With SevenNet-l3i5 (machine-learned potential), we obtain for monoclinic Ta₄Nb₂C₅N (space group Cm, No. 8) a polycrystalline shear wave velocity of 3.541 km s⁻¹ and an elastic-constant Debye temperature TD of 518.8 K.
Calculations on tetragonal Ca₂MoSeO₈ (space group I4̄, No. 82) with r²SCAN yield a polycrystalline shear wave velocity of 3.223 km s⁻¹ and an elastic-constant Debye temperature TD of 458.4 K.
With GGA-PBEsol, we obtain for orthorhombic KInP₂S₆ (space group Imm2, No. 44) a polycrystalline shear wave velocity of 1.648 km s⁻¹ and an elastic-constant Debye temperature TD of 189.5 K.
Calculations on monoclinic Sc₄SiO₈ (space group C2/m, No. 12) with GGA-PBEsol yield a polycrystalline shear wave velocity of 4.089 km s⁻¹ and an elastic-constant Debye temperature TD of 609.5 K.